* TiCoCu2 (P4/mmm): EAM (force field) (remark: doubtful: the cell and its end members may not have kept one structure) energy of mixing from TiCu3 and TiCo3 in the Pm-3m structure 5.480 meV/atom